compound  symmetry  case  functional  work function [eV]
orthorhombic Zr3Ga  Pmma  (001) facet  r2SCAN meta-GGA  3.39
Fe3GaB4  Pmmm  (112) surface  r2SCAN meta-GGA  4.60
monoclinic BaW4B4  C2/m  (001) facet  r2SCAN meta-GGA  2.65
tetragonal Mo2NiRu  I4/mmm  (111) facet, no spin  r2SCAN meta-GGA  4.53